SnS₂ [Fd-3m] by HSE06 hybrid DFT => atomic volume 23.5 Å3/atom
RuRh₃Co₂ [P3m1], (11-20) facet, 5.3 Å film by MACE-MPA-0 (machine-learned potential) => surface energy per unit area 2.45 J/m2
ST12 Ge, Ta_Ge center (site 2 of 2), 2.08% Ta by HSE06 hybrid DFT => calculated widest gap in the density of states around E_F 0.437 eV, calculated HOMO-LUMO gap 0.000 eV
PtSi, (101) film, about 8 Å thick, with Co for the outermost Pt by BEEF-vdW => calculated energy band gap 0.00 eV
Sc₃RhCu₂, (10-10) film, about 8 Å thick ({211} on the underlying cubic axes) by r2SCAN-L => N(E) within ~0.2 eV of E_F 0.843 states/eV per atom
Ta₆Mo [R-3m], W_Ta center (next to 3 Mo and 11 Ta), 1 in 24 by r2SCAN meta-GGA => cell parameter a 4.644 angstrom, c lattice constant 19.75 angstrom, average distance from the dopant site to its 14 nearest neighbors 3.010 angstrom, atomic volume change ΔΩ/Ω_0 -0.544 %
Sc₃Pd₂Zn, (110) film, about 9 Å thick, with Au for the outermost Pd by r2SCAN meta-GGA => workfunction 3.75 eV
MnFeCo₂ [P4/mmm], Zn_Fe center, 1 in 8 by DFT (PBEsol) => substitution energy E_sub -0.15 eV
Ta2TiO6 [C2/m], N substituting for O (site 4 of 5), 4.17% N by HISS => total spin moment per cell 7 Bohr magnetons, largest local magnetic moment (spin contribution) 0.841 Bohr magnetons
Hf₅Zr₂N₂ [C2/m], C_N center, 1 in 8 by r2SCAN+D3(BJ) => N(E) within ~0.4 eV of E_F 0.808 states/eV per atom
Sr₅Tl₃ [Fmmm], neutral Va_Sr center (site 1 of 3), 32-atom cell, Tl-rich by DFT (PBEsol) => defect formation enthalpy ΔH_f 0.85 eV
wurtz-stannite Cu₂HgSiS₄, Au_Si center, 1 in 4 by HSE06 hybrid DFT => calculated widest gap in the density of states around E_F 1.074 eV